- InGaZnO$_4$ (P2/m, monoclinic), nitrogen incorporated on the oxygen sublattice paired with lithium incorporated on the zinc sublattice, with its cations ordered, on the O site with 2 Ga + 2 Zn neighbours at a mean 2.03 Å, net spin 1 μB at charge -1 and 0 μB at charge -2: DFT (r2SCAN) (remark: the pair isn't bound at some charges; one charge would lose its carrier to a band; such energies were too low in their lab check) vertical photoionization energy (electron release from charge -2) 1.19 eV, vertical emission energy if radiative (hole capture at charge -2) 0.60 eV
- amorphous Ga2O3, O atom (bonded to 3 Ga; 2.88 Å from the defect) (the lower in coupling of 2 such) at an O vacancy holding one H (charge -1; as H on metal; the missing O was bonded to 3 Ga; nearest metals Ga at 1.6 Å, Ga at 1.9 Å, Ga at 2.1 Å, Ga at 3.2 Å and Ga at 3.4 Å): LAK on r2SCAN geometries (remark: such values missed their lab check; a learned potential made the glass; metals trap two of the electrons) quadrupole coupling C_Q of ¹⁷O 5.19 MHz
- rhombohedral perovskite LaAlO$_3$, rhenium incorporated on the aluminum sublattice: DD-RSH-CAM (remark: spin-orbit coupling matters here, and is left out; less sure for a partly filled d or f shell; r2SCAN misplaces the host's 4f levels; the host's gap may be too wide) transition level above valence band (+4/+3) 1.80 eV, transition level below conduction band (+4/+3) 4.62 eV, transition level above valence band (+3/+2) 2.27 eV, transition level below conduction band (+3/+2) 4.15 eV, transition level above valence band (+2/+1) 2.76 eV, transition level below conduction band (+2/+1) 3.66 eV
- MoS$_2$ monolayer, etch step O3(g) → O (on 1 S) + O2 (near the surface, with no covalent bond to it) (O3 breaking its O-O bond), 1.40 nm² cell: rev-vdW-DF2//r2SCAN+rVV10 (remark: not checked against measurements; its electronic state is in doubt) reaction energy (from the separated reactants to the product) -1.96 eV